First-principles data

r²SCAN gives CoRuP2 (Pmn2_1, orthorhombic) a density of 7.39 g/cm³, an energy above competing phases of 476 meV/atom, a cohesive energy of 4.56 eV/atom and a states at Fermi level of 0.66 per eV per atom.
r²SCAN gives BaRh2 (Fd-3m, cubic) a width of the hyperbolic range of photon energy of 0.00 eV, a chroma C* of 15, a lightness L* of 80, a redness a* of -2, a yellowness b* of 14 and a least plasma energy over polarisations of 3.97 eV.
r2SCAN, from the Fermi surface gives PtAg3 (Pm-3m) a mean plasma frequency of 7.18 eV.
HSE predicts that Cs2Ca2W3O12 (P2_13, cubic) has a calculated band gap of 6.25 eV.